Compound & Symmetry & Theory & Cell volume per atom [Å³ per atom] \\
\hline
orthorhombic B2CrFe & No. 26 & MACE-MPA-0 (machine-learned potential) & 8.1 \\
orthorhombic In4Mo & No. 71 & PBEsol & 23.3 \\